MACE-MPA-0+D3(BJ) (machine-learned potential) predicts that HfZrTi2O8 in Pmm2 has an average volume per atom of 13.0 Å³/atom.